{"compound": "zinc-blende GaP", "space_group": "F-43m", "system": "Cd on Ga's site next to O on P's site, charge -2, Cs symmetry, local vibrational mode: the only one", "method": "HSE06 at r2SCAN's lattice", "harmonic vibrational frequency (64-site supercell, single k-point) [cm-1]": 639}
{"compound": "zinc-blende InP", "space_group": "F-43m", "system": "Be on In's site next to Mg on In's site, charge 0, Cs symmetry, local vibrational mode: the highest of 11 found about its light atoms", "method": "HSE06 at r2SCAN's lattice", "remark": "the defect has a further local mode, which wasn't calculated; further local modes may be missing", "harmonic vibrational frequency (64-site supercell, single k-point) [cm-1]": 566}
{"compound": "OH-terminated α-cristobalite SiO₂(101) with 4.9 single Si-OH groups per nm²", "system": "band of the torsion of OH bonded to Si (one mode per cell) at the reacting site after the step O-HfBr3* + NH3 → O-HfBr2(NH2)* + HBr (earlier: HfBr4 binds at O-H and loses Br as HBr), lateral cell size 1.6 nm²", "method": "rev-vdW-DF2", "remark": "such values missed their lab check in r2SCAN+rVV10; the product may have lower forms", "harmonic wavenumber [cm-1]": 860}
{"compound": "wurtzite GaN", "system": "substitutional sulfur on the nitrogen site neighboring the gallium vacancy, charge -1, C1 but nearly Cs symmetry, local vibrational mode: the 3rd highest of 4, in a phonon gap", "method": "r²SCAN", "remark": "its lab check passed, but had no case like this", "harmonic wavenumber [cm-1]": 380, "ω_harm (³²S → ³⁴S at the defect S atom) [cm-1]": 373}
{"compound": "bare molybdenum (110) substrate", "system": "band of the umbrella of CH3 bonded to Mo and Si (mixed with the antisymmetric deformation of CH3 bonded to Mo and Si; 3 modes per cell) at the reacting site before the step Cl* + SiMe3* → SiMe3Cl (earlier: SiMe3Cl dissociates at its bond to Cl), lateral cell size 1.1 nm²", "method": "GGA-PBEsol", "remark": "such values missed their lab check in r2SCAN+rVV10", "ω_harm (intensity-weighted mean) [cm-1]": 1271}
{"compound": "diamond-cubic Ge", "space_group": "Fd-3m", "system": "B on Ge's site next to N on Ge's site, at the measured lattice, charge 0, C3v symmetry, local vibrational mode: the highest of 3, 2-fold degenerate", "method": "HSE06", "harmonic vibrational frequency (64-site supercell, single k-point) [cm-1]": 637}
{"compound": "otherwise H-terminated Si(001)-2×1", "system": "band of the Si-H stretch of SiH bonded to three Si (one mode per cell) at the reacting site after the step BH3(g) → BH2* + H* (at neighbouring atoms of two dimers in one row (bare Si and bare Si)), lateral cell size 2.4 nm²", "method": "rev-vdW-DF2", "remark": "the product may have lower forms", "harmonic wavenumber [cm-1]": 2110}
{"compound": "bare Ru(0001)", "system": "band of the C-H stretch of CH bonded to two C and Ru (7 modes per cell) at the reacting site after the step RuCp2 → C10H9Ru* + H* (RuCp2 dissociates at a C-H bond of a ring), 1.0 nm² cell", "method": "r2SCAN+rVV10", "remark": "such values missed their lab check in r2SCAN+rVV10; the product may have lower forms", "ω_harm (intensity-weighted mean) [cm-1]": 3227, "Morse-corrected vibrational frequency [cm-1]": 3101, "harmonic wavenumber after deuteration (H → D) [cm-1]": 2398}
{"compound": "bare copper (111) substrate", "system": "band of the C-C stretch of CH bonded to two C and Ru (the lower in wavenumber of 2 such; one mode per cell) at the reacting site after the step RuCp2 → Ru(C5H5)* + C5H5*, lateral cell size 0.9 nm²", "method": "rev-vdW-DF2", "remark": "such values missed their lab check in r2SCAN+rVV10; the product may have lower forms", "harmonic wavenumber [cm-1]": 1094}
{"compound": "C-type Y₂O₃", "system": "substitutional silicon on the yttrium site neighboring an oxygen self-interstitial, charge -1, C1 symmetry, further mode above the host's phonon bands: the only one, largest on an O with 3 Y as neighbours", "method": "r²SCAN", "harmonic wavenumber [cm-1]": 645}
{"compound": "bixbyite In2O3", "space_group": "Ia-3", "system": "Zr on In's site next to interstitial O, charge -1, C1 symmetry, local vibrational mode: the 2nd highest of 5", "method": "r²SCAN", "remark": "its lab check passed, but had no case like this", "harmonic wavenumber [cm-1]": 685, "harmonic vibrational frequency (80-site supercell, single k-point) [cm-1]": 709, "harmonic wavenumber after ¹⁶O → ¹⁸O isotopic substitution of the defect's oxygen [cm-1]": 681}
{"compound": "2H-WSe₂", "system": "substitutional oxygen on the selenium site neighboring the selenium vacancy, 2H polytype, at the measured lattice, charge 0, C3v symmetry, local vibrational mode: the 2nd highest of 2, 2-fold degenerate", "method": "r²SCAN", "harmonic wavenumber [cm-1]": 493, "harmonic wavenumber after ¹⁶O → ¹⁸O isotopic substitution of the defect's oxygen [cm-1]": 466}